Cd2SSe (P-4m2), P substituting for Se, 1 in 8; RS-DDH (remark: doubtful: the cells may be in different spin or electronic states, so their differences needn't come from the stated change); calculated widest band gap in the vicinity of the Fermi level 0.980 eV
BiNbO$_{4}$ (C2/c), molybdenum atom occupying a niobium lattice site, 1 out of 4; HSE06 (remark: doubtful: it includes the strain energy of another functional's geometry); substitution energy 3.18 eV
Co$_{3}$Si (Fm-3m), neutral silicon-on-cobalt antisite (next to 8 Co), Co-rich limit, 32-atom supercell; HSE06 (remark: doubtful: it includes the strain energy of another functional's geometry); E$_{f}$ -1.33 eV
CaZnP (C2/m); PBEsol; calculated minimum direct band gap 0.720 eV
Gd2S3-type Sc$_{2}$O$_{3}$(100) slab, film thickness 8.4 Å; mBEEF; calculated minimum direct band gap 3.326 eV [observed: bulk Sc2O3 (cubic, Ia-3): band gap 6.0 eV]
LaIrGeN(100) slab (P4/nmm), film thickness 6.0 Å; r2SCAN; surface energy 1.52 J/m²
TaRu$_{2}$(001) slab (I4$_{1}$/amd), film thickness 12.0 Å; r2SCAN+SOC (remark: doubtful: it includes the strain energy of another functional's geometry); surface energy 2.89 J/m²
HfPtPd$_{2}$(100) slab (I4/mmm), film thickness 5.9 Å; PBEsol; surface energy 2.30 J/m²
ZrSi2O6 (C2/c), In substituting for Si, 1 in 8; HISS; calculated widest band gap in the vicinity of the Fermi level 4.437 eV; calculated energy gap between occupied and unoccupied states 3.025 eV; net spin magnetization integrated over the cell 1 μ_B; largest on-site spin moment 0.750 μ_B
Ni$_{4}$Te$_{3}$SO$_{4}$ (I4mm); OFR2 (remark: doubtful: it includes the strain energy of another functional's geometry); enthalpy of mixing ΔH$_{mix}$ from the P4/nmm end members NiTeO and NiSO -14.00 meV atom⁻¹
Y$_{4}$Si$_{5}$Ge (C2/m); PBEsol; electronic density of states near the Fermi level (within about 0.4 eV) 0.314 states/eV per atom; enthalpy of mixing ΔH$_{mix}$ from the Immm end members Y$_{2}$Ge$_{3}$ and Y$_{2}$Si$_{3}$ 4.890 meV atom⁻¹
FeCoNi$_{4}$(110) slab (Pmm2), film thickness 8.0 Å; SOGGA (remark: doubtful: it includes the strain energy of another functional's geometry); surface energy 2.51 J/m²